optPBE-vdW run on AsIn6NP4 (P3m1, #156) finished: lowest optical phonon at the zone centre (negative if imaginary) = 32.46 cm⁻¹